Computed values

According to r2SCAN+rVV10, tetragonal Li3Mn2AsTe2 in P4/nmm has a net moment of 0.0 μB/atom. At the r2SCAN+U level, CoThI5F in P1 shows a net moment of 0.0 μB/atom. According to LDA, tetragonal YB2C2 in P4/mbm (compare: mixture) has a volume in LDA of 9.72 Å³ per atom and a formation energy in LDA of -0.527 eV per atom. At the HSE level, SrHgSiSe4 in Ama2 shows a calculated band gap of 2.3 eV. At the r²SCAN level, hexagonal Hf3Nb2Ga3Si in P63/mcm shows a net moment of 0.0 μB/atom. At the r2SCAN+rVV10 level, triclinic PdSeCl in P-1 shows a volume of 22 Å³/atom. At the r²SCAN level, tetragonal MnCrSbO6 in P42nm shows a volume of 10 Å³/atom. At the r2SCAN+rVV10 level, triclinic Cs2Sn3Se7 in P1 shows a volume of 34 Å³/atom. In the lab, NaOCN (R3m) shows a refractive index of 1.389 (F5_1 type, at 589 nm, in the basal plane). At the r2SCAN, of the electrons alone, at long wavelengths level, rhombohedral NaOCN in R3m shows a refractive index of 1.463 and a birefringence of 0.244. According to HSE, KAuI3 in C2/m has a calculated band gap of 1.0 eV. At the r2SCAN+U level, thortveitite-type Co2As2O7 shows a density of 4.80 g/cm³. According to r2SCAN+D4, orthorhombic ordered Ir2Te0.5S2.5 in P21212 has a net moment of 0.0 μB/atom.